Computed values

[r2SCAN] Li3GaH6 in R-3: formation enthalpy = -0.21 eV atom⁻¹
[HSE06] K3LiCu2As2 in #12: formation enthalpy = -0.47 eV atom⁻¹
[r2SCAN+U] CsMnF6 in #205: formation enthalpy = -2.40 eV atom⁻¹
[PBE] Na2NbF7 (sodium heptafluoroniobate) in #5: formation enthalpy = -3.05 eV atom⁻¹
[r2SCAN+rVV10] H3SiAsO6 in #1: formation enthalpy = -1.64 eV atom⁻¹
[PBE] β-chromium phosphate in #63: formation enthalpy = -2.07 eV atom⁻¹
[HSEsol] Li2PbF6 (lithium hexafluoroplumbate) in #136: formation enthalpy = -2.50 eV atom⁻¹
[r2SCAN] KBiTi2O6 in #38: formation enthalpy = -2.67 eV atom⁻¹